Computed values

Calculations on Zn3GaN3 (Pmn21) with r2SCAN yield a density of 6.33 g/cm³ and a cohesive energy of 3.25 eV/atom.

With r2SCAN, we obtain for NaIn2Bi (P4/mmm) a magnetic moment of 0.00 μB per atom.